Calculated properties

Compound & Space group & Case & Functional & Result & experimental value \\
\hline
Ir$_4$Cr & No. 87 & - & GGA-PBEsol & lattice parameter along the a axis 5.990 angstrom; c-axis length 3.773 angstrom; crystallographic density D$_x$ 20.14 g/cm³; average nearest-neighbour interatomic distance 2.638 angstrom & - \\
NiFeTe & No. 164 & - & rev-vdW-DF2 & lattice parameter along the a axis 4.001 angstrom; c-axis length 7.610 angstrom; crystallographic density D$_x$ 7.621 g/cm³; average nearest-neighbour interatomic distance 2.476 angstrom & - \\
W4Se5S3 & Cm & +1.5% uniaxial strain along [010] & r2SCAN+D3(BJ) & lattice parameter along the a axis 26.25 angstrom; b 3.298 angstrom; c-axis length 5.601 angstrom; crystallographic density D$_x$ 8.576 g/cm³; average nearest-neighbour interatomic distance 2.453 angstrom; smallest first-neighbour distance of sulfur 2.394 angstrom & - \\
C6H5NO3 & P21/m & at 1 GPa & HSE06+D3 & lattice parameter along the a axis 6.690 angstrom; b 5.860 angstrom; c-axis length 7.698 angstrom; crystallographic density D$_x$ 1.662 g/cm³; average nearest-neighbour interatomic distance 1.143 angstrom & - \\
Ga4BAs3Sb2 & Cm & - & r²SCAN & lattice parameter along the a axis 13.33 angstrom; b 4.006 angstrom; c-axis length 9.827 angstrom; crystallographic density D$_x$ 5.490 g/cm³; average nearest-neighbour interatomic distance 2.355 angstrom; β angle of the conventional unit cell 119.1 deg & - \\
alpha-quartz silica & No. 154 & - & HSE & lattice parameter along the a axis 4.990 angstrom; c-axis length 5.475 angstrom; crystallographic density D$_x$ 2.535 g/cm³; average nearest-neighbour interatomic distance 1.610 angstrom; smallest first-neighbour distance of oxygen 1.610 angstrom; maximum distance from O to its first-shell neighbors 1.613 angstrom & a = 4.914, c = 5.405 Å (α-quartz), density = 2.649 g/cm³ (α-quartz, 293 K, X-ray density) \\
MnCrV$_2$ & No. 225 & - & r²SCAN & lattice parameter along the a axis 5.749 angstrom; crystallographic density D$_x$ 7.299 g/cm³; average nearest-neighbour interatomic distance 2.489 angstrom & - \\
Co$_5$NiGe$_3$ & No. 193 & at 6 GPa & GGA-PBEsol & lattice parameter along the a axis 6.822 angstrom; c-axis length 4.892 angstrom; crystallographic density D$_x$ 9.622 g/cm³; average nearest-neighbour interatomic distance 2.329 angstrom; smallest first-neighbour distance of germanium 2.270 angstrom; maximum distance from Ge to its first-shell neighbors 2.657 angstrom & - \\